rev-vdW-DF2 run on the reaction chain-C6* → CCCCC* + C* on Si-terminated PtSi(011) (axes b < a < c), chain-C6: a chain of bare carbon atoms finished: r‡(C–C), breaking bond = 2.21 Å, modulus of the imaginary harmonic frequency of the transition structure on a rigid slab = 215 1/cm, net QTAIM charge on the adsorbate in the transition state = -3.10 e, ZPE difference between transition state and initial state = -0.08 eV
DFT-r2SCAN run on CoSi (P2_13), freestanding 1.75 nm thick membrane with (100) surface orientation, made, 32 atomic planes, top and bottom Co/Si-terminated and truncated 1.32 Å above the next Co/Si plane (remark: magnetic here, unlike the bulk, perhaps spuriously; functionals differ widely on its moments) finished: density of states at the Fermi level = 0.368 states/(eV atom)
DFT-r2SCAN run on near-interfacial V_In defect containing 2 added H atoms, a-HfO2 on a-In3GaZn2O8, at a depth of 3.2 Å in amorphous In3GaZn2O8 from interface 1 (remark: one site in one model; one charge is only metastable; the glass itself may hold the carrier; includes a wider rearrangement of the stack; the same calculation in HSE06 missed its lab check) finished: ε(+3/+2) − E_VBM, a-In3GaZn2O8 = -0.49 eV
CCSD(T)//ωB97X-D3(BJ) run on the gas-phase dissociative ionization e⁻ + IrO2H2 → IrO2H⁺ + H + 2 e⁻ (remark: not checked against measurements; some of this molecule's thresholds have a large triples correction) finished: thermodynamic threshold (T = 0 K) = 12.52 eV
r2SCAN on PBEsol geometries run on Mo (Im-3m), Y solute substituting for Mo at the screw dislocation with Burgers vector 1/2⟨111⟩, b = 1/2⟨111⟩, line direction ⟨111⟩, defect spacing of 8.1 Å along the line (remark: this method missed its lab check in other metals) finished: dislocation binding energy E_b (E_b > 0 means attraction) = 0.56 eV
RPBE ΔSCF on r2SCAN+rVV10 geometries run on uncovered (111) face of iridium, F atom (bonded to Ir of the surface; one of 2 alike) of reacted XeF2 (split into Xe (on Ir) and 2 × F (on Ir)), at a coverage of 0.98/nm² (remark: not checked against measurements; other products may be lower) finished: F 1s binding energy shift relative to F bonded to Xe in gas-phase XeF2 (work function of the adsorbate-free surface added) = -3.96 eV
PBE0-D3(BJ)//ωB97X-D3(BJ) run on gas-phase dissociation RhCp(CO)(SMe2) → RhCp(CO) + Me2S (remark: not checked against measurements; a ground state's spin is unsure) finished: BDE(0 K) = 1.81 eV
DFT-PBEsol run on BN (F-43m), W at an interstitial site, in the lowest-energy configuration along its migration path (remark: a rival form or path lies close; not checked against measurements) finished: ΔV_rel (q = +2, E_F = E_V) = 25.2 Å³, relaxation volume in charge state +2 with the Fermi level at the conduction band minimum = 26.1 Å³
RPBE//rev-vdW-DF2 run on surface decomposition of SiH2F2* to SiHF2* + H* on the Si termination of TaSi2(10-12) finished: energy barrier for the surface reaction from the adsorbed initial state = 0.11 eV, transition-state energy relative to the gas-phase reactant = -0.02 eV
HSE06-D3(BJ)//r2SCAN+rVV10 run on amorphous Si3N4 surface with 4.3 NH2 nm⁻² and 4.3 NH nm⁻², reaction AlH3(NMe3) → AlH3* + NMe3 (AlH3(NMe3) = trihydrido(trimethylamine)aluminium), lateral cell area: 1.16 nm² (remark: not checked against measurements; its edge-sharing tetrahedra may be unusually reactive; one patch of a glass that a learned potential made; the slab has a lower form) finished: reaction energy before product desorption, relative to the separated reactants = -1.04 eV, ΔE_r for non-interacting reactants going to non-interacting products = -0.47 eV, E_des of the gaseous product = 0.58 eV
r2SCAN+rVV10 run on germanium (100) surface in the 2×1 reconstruction with one fluorine atom at each end of every dimer, etch step (*Ge)2(*GeF)GeF + HF(g) → (*Ge)(*GeF)GeF2 + *GeH (HF breaking the Ge-Ge back bond), periodic slab with a lateral area of 1.28 nm² (remark: its k-points omit Γ, so the gap may be too wide) finished: HOMO level of the slab before the etch step (E_vac = 0) = -7.30 eV, E_LUMO (slab, before reaction, vs. vacuum) = -5.95 eV
rev-vdW-DF2//r2SCAN+rVV10 run on Si(001)-(2×1):H surface with SB steps of the rebonded type, bare only at the reaction site, reaction SiH2Cl* + H* → SiH2* + HCl(g) (elimination from an adsorbed fragment; the group's Cl leaves with the other site's H, and its Si atom bonds to that site) at two neighbouring rebonded atoms at a step's foot (Si-SiH2Cl and Si-H), 4.73 nm² slab cell (remark: not checked against measurements) finished: activation energy E_a = 2.62 eV, reverse reaction barrier relative to the adsorbed product state = 0.90 eV
r2SCAN+rVV10 run on amorphous InGaZnO4 with a surface OH concentration of 6.9 per nm², reaction O-H* + O-Zr(NMe2)3* → (O)2Zr(NMe2)2* + HNMe2 (later ligand exchange; following O-H* + Zr(NMe2)4 → O-Zr(NMe2)3* + HNMe2; the grafted Zr is bonded to one O and one OH of the surface), 1.16 nm² slab cell (remark: this method missed its lab check on barriers; a lower path may exist; may be largely strain; one patch of a glass that a learned potential made; other bonds change too; the saddle may be that of another motion) finished: reverse reaction barrier relative to the adsorbed product state = 0.72 eV, overall barrier height, largest energy difference between any state and a later, higher one, counting desorption = 0.85 eV
optB88-vdW//rev-vdW-DF2 run on cyclo[C(CH2CH3)(SiCl)CHCHCHCH] adsorbed on Ni/Si-terminated NiSi(010) (axes b < a < c) (remark: the same calculation in rev-vdW-DF2 missed its lab check) finished: formation energy ΔE_f with respect to gaseous CH4, SiH4, HCl and H2 = 3.89 eV
transition-state theory on rev-vdW-DF2//r2SCAN+rVV10 run on pristine TiN(100), reaction Ru(EtCp)2 → Ru(EtCp)* + EtCp* (Ru(EtCp)2 = bis(ethylcyclopentadienyl)ruthenium), 1.16 nm² surface unit cell, gas-phase pressure of 10 Pa (remark: this method missed its lab check on sticking probabilities; a structure isn't fully relaxed; its electronic state is in doubt; with estimated vibrations) finished: log k (base 10, k in s⁻¹) for the surface reaction from the adsorbed state at 250 °C = -6.4
DFT-r2SCAN run on amorphous In2O3, O atom (of a hydroxyl; neighbours In at 2.16 Å (which has 5 O), In at 2.43 Å (6 O), In at 2.44 Å (6 O); H at 0.978 Å; 0.98 Å from the defect) at interstitial H (charge -1; as a hydroxyl; nearest metals In at 2.7 Å, In at 2.7 Å, In at 2.8 Å, In at 3.0 Å and In at 3.1 Å) (remark: such values missed their lab check; a learned potential made the glass; it may ionize in a larger cell; metals trap two of the electrons, and in HSE06 such forms are almost never as stable as charge +1) finished: ¹⁷O quadrupolar coupling constant C_Q = -6.04 MHz, η (EFG) = 0.56
r2SCAN on PBEsol geometries run on TiAl (P4/mmm), randomly placed Al atoms on Ti sites, 5.9 per 100 lattice sites, or 12% of the Ti sites finished: rough proportion of the projected density of states (PDOS) at the Fermi energy due to titanium = 97 %, rough proportion of the projected density of states (PDOS) at the Fermi energy due to aluminum = 3 %
TASK run on interstitial H near the Si4O5N2/Si(001) interface, 0.1 Å on the Si side of interface 1, coordinated by 1 N at charge +1 and by 1 Si at charge -1 (remark: one site in one model; the same calculation in HSE06 missed its lab check) finished: defect effective U parameter centered on charge state 0 = -0.48 eV
vdW-DF2 run on BCl3 on clean Rh(111), intact molecule, surface coverage 1.01 nm^-2 (remark: at best metastable, as a reacted form is lower in r2SCAN+rVV10) finished: shortest bond from adsorbate B to surface Rh = 2.11 Å
harmonic transition-state theory on r2SCAN+rVV10//rev-vdW-DF2 run on reaction TaNCl* → TaN* + Cl* on N-terminated ε-TaN(10-11) (remark: the same calculation in rev-vdW-DF2 missed its lab check on barriers) finished: log10(k_f/s⁻¹) at 200 °C = 6.5, log10(k_f/s⁻¹) at 300 °C = 7.5, log10(k_f/s⁻¹) at 400 °C = 8.2, log10 of the reverse rate constant in s⁻¹ at 300 °C, per site at unit coverages = 9.4
RPBE run on CuAl (C2/m), jump of one matrix copper atom into an adjacent vacant copper site, 2.54 Å hop from Wyckoff site 2a to the Wyckoff 4i site of Cu with shortest bond 2.49 Å (to Al), jump vector (0.11, 0, -0.23) in fractional coordinates, cell angle β = 125° (remark: not checked against measurements) finished: energy barrier E_b = 0.94 eV, saddle-point energy relative to the final state of the forward jump = 0.68 eV
LAK on r2SCAN geometries run on In-Ga-Zn oxide (amorphous, 1:3:2 metal atomic ratio), Zn atom (bonded to 5 O; 3.94 Å from the defect) at an O vacancy holding one H (charge -1; as H on metal; the missing O was bonded to 1 In and 2 Ga; nearest metals Ga at 1.8 Å, Ga at 2.0 Å, Ga at 2.8 Å, In at 3.0 Å and Zn at 3.3 Å) (remark: such values missed their lab check; a learned potential made the glass; metals trap two of the electrons, and in HSE06 such forms are almost never as stable as charge +1; includes a lasting rearrangement of the glass) finished: electric quadrupole interaction constant C_Q(⁶⁷Zn) = -14.1 MHz
r2SCAN+rVV10 run on tetragonal (P42/nmc) ZrO2 with La on 12.5% of the cation sites, Ti on 6.25% of the cation sites and compensating vacancies on 3.12% of the O sites, stress-free, one quasi-random Zr26La4Ti2O62 cell (remark: the tetragonal cell is distorted, and is tetragonal only on average) finished: volume/cation = 34.66 Å³
B3LYP-D4/C-PCM run on breaking of the boron–oxygen bond of B(OH)F–OSi(OH)3, a molecular model of borosilicate glass, by solvent water, associative route in pure H₂O, 3 explicit waters in addition to the reactants (remark: this method missed its lab check) finished: increase in Gibbs energy at 25 °C across the pair of points setting the barrier in ωB97M-V = 24.6 kJ mol⁻¹
PBEsol on HSE06 geometries run on 4H-SiC, complex formed by a C vacancy defect and a Si-on-C antisite defect, 4H polytype, charge -1, spin 1/2, on the quasi-cubic site of C and the quasi-cubic site of C, about C1 symmetry, nucleus: Si with 4 C at 1.87 to 1.89 Å, 3.17 Å from the atom with the most spin (remark: the isotropic part lacks core polarization) finished: ²⁹Si Fermi contact term = -13.7 MHz, ²⁹Si anisotropic HFCC A_aniso (A∥ = A_iso + 2A_aniso) = -0.41 MHz
r2SCAN + Boltzmann transport with a constant mean free path run on Ca3Rh8B6 (Fmmm), crystal structure from r²SCAN, cell edges a, b, c in order of increasing length (remark: not checked against measurements) finished: [ρ(B) − ρ(0)]/ρ(0) (orbital, B ⊥ J, mean of three axes, Bλ = 100 T nm) = 2.3 %, [ρ(B) − ρ(0)]/ρ(0) (orbital, B ⊥ J, mean of three axes, Bλ = 1000 T nm) = 63 %, orbital Δρ/ρ (B ∥ I, three-axis average, Bℓ = 100 T nm) = 0.53 %, orbital Δρ/ρ (B ∥ I, three-axis average, Bℓ = 1000 T nm) = 9.9 %
LDA on r2SCAN geometries run on BeO (P6_3mc), (0001) extrinsic stacking fault (remark: not checked against measurements) finished: planar fault energy = 101 mJ/m²
ωB97M-V/SMD//B3LYP-D4 run on OH⁻-induced rupture of the Si–Cl bond of SiH3-Cl in aqueous media, 3 more waters included explicitly, 1 mol dm⁻³ etchant, proceeds directly with no adduct (remark: this method missed its lab check; rough, as its top isn't a saddle) finished: gas-phase electronic component of the free-energy barrier at 25 °C = -23.7 kJ mol⁻¹, contribution of implicit solvation to the free energy of activation at 25 °C = 9.5 kJ mol⁻¹, ΔZPVE term in ΔG‡ (25 °C) = 5.1 kJ mol⁻¹, thermal enthalpy term ΔH‡_therm of the Gibbs energy of activation at 25 °C = 3.3 kJ mol⁻¹, −TΔS‡ at 25 °C = 38.8 kJ mol⁻¹
B3LYP-D4/C-PCM with 12 explicit outer waters run on aqueous [Ni(NH2OH)3(H2O)3]²⁺ ion, octahedral, triplet, ligand bound by 3 amine N, protonated at O on N ×3; ligand, in any protonation state: hydroxylamine finished: mean coordination bond length ⟨Ni–N(amine)⟩ = 2.102 Å, mean nickel–oxygen distance for inner-sphere water ligands = 2.136 Å, number of H-bonds donated to outer-shell waters = 8, number of hydrogen bonds donated to the solute by outer-shell water molecules = 6
ωB97M-V//ωB97X-D3(BJ) run on gas-phase dissociation Ru(PhEt)(dmbd) → Ru(dmbd) + PhEt, PhEt: ethylbenzene, dmbd: 2,3-dimethylbutadiene (remark: not checked against measurements) finished: BDE(0 K) = 3.13 eV
scalar-relativistic LDA run on Cr + Cs system (two neutral atoms in free space), lowest state found, E(AB) − E(A) − E(B) (remark: not checked against measurements) finished: interatomic potential energy U(r) at r = 0.7 Å = 642.8 eV, interatomic potential energy U(r) at r = 0.8 Å = 402.2 eV, interatomic potential energy U(r) at r = 0.9 Å = 259.1 eV, interatomic potential energy U(r) at r = 1 Å = 166.0 eV, interatomic potential energy U(r) at r = 1.1 Å = 107.8 eV, interatomic potential energy U(r) at r = 1.2 Å = 72.20 eV
transition-state theory on optB88-vdW//r2SCAN+rVV10 run on methylated amorphous SiO2 as a model for SiOCH, with 2.8 Si–CH3 nm⁻² and 1.4 OH nm⁻², RuO4 adsorbed on a full inhibitor layer of butanoic acid (bound by nPrCOOH + OH* → C4H7O2* + H2O; 0.7 per nm²), lateral cell area: 1.45 nm² (remark: not checked against measurements; one patch of a glass that a learned potential made; the slab may have a lower form; with estimated vibrations) finished: Arrhenius activation energy of molecular desorption at 250 °C = 0.34 eV, log10 k_des (k_des in s⁻¹) for desorption of the intact molecule at 150 °C = 11.3, log10 k_des (k_des in s⁻¹) for desorption of the intact molecule at 250 °C = 12.1, log10 k_des (k_des in s⁻¹) for desorption of the intact molecule at 350 °C = 12.6